Computed values

## Ag2CdSnSe2S2(101) surface [Pc, no. 7]
r2SCAN+rVV10 results
surface energy: 0.45 J/m²

## Tl4SiCS6(110) surface [P-1, no. 2]
r2SCAN+rVV10 results
surface energy: 0.27 J/m²

## Sc3Zr4Ir4Cu3Sn3Sb4(001) surface [C2, no. 5]
r2SCAN results
remark: may be polar
surface energy: 1.73 J/m²

## Zr15Ag2Hg2Sb [R-3m], (20-25) surface
r2SCAN+rVV10 results
surface energy: 1.87 J/m²